Simulation summary

According to r2SCAN, La$_3$Au$_2$Si$_4$ (C2/m) has a shear modulus of 57.0 GPa, an elastic modulus (E) of 143 GPa, a lateral contraction ratio ν of 0.25, a density of 7.45 g cm⁻³, a hydrostatic bulk modulus of 93.1 GPa and a universal anisotropy factor A$_U$ of 0.15.